Computed values

At the HSE06-D3(BJ)//r2SCAN+rVV10 with a ωB97M-V cluster correction level, the etch step (*O)ZrF3 + HCl(g) → *OH + ZrClF3(g) (HCl breaking the last Zr-O back bond; once the site has reacted with 2 HF; Zr in place of the reacting Si atom; the site also has a dative bond to *OH) on α-cristobalite SiO2(101) slab terminated by 4.9 single Si–OH groups per nm² of surface (cell area 1.63 nm²) (remark: r2SCAN+rVV10 missed its lab check on barriers) shows an activation barrier (from the adsorbed state) of 0.41 eV, a transition-state energy (relative to the separated reactants) of 0.09 eV, a reverse barrier (from the adsorbed products) of 0.36 eV and an overall barrier (largest rise from any state to a later one, desorption included) of 1.64 eV.